Simulation summary

r²SCAN run on TbTaO4 [P2/c] (remark: 4f levels left out) finished: computed slope of the minimum direct gap vs. ln(V/V0) = -1.82 eV, hydrostatic bulk modulus = 161 GPa
r²SCAN run on MnGa2SeS3 [P1] finished: computed slope of the minimum direct gap vs. ln(V/V0) = -1.90 eV, d ln M/d ln V = 0.05, hydrostatic bulk modulus = 42.8 GPa
r²SCAN run on PbCuAsO4 [P-1] finished: computed slope of the minimum direct gap vs. ln(V/V0) = -2.03 eV, hydrostatic bulk modulus = 24.1 GPa
r²SCAN+rVV10 run on Rb2PtAs2 [Cmcm] finished: computed slope of the minimum direct gap vs. ln(V/V0) = 1.62 eV, hydrostatic bulk modulus = 23.9 GPa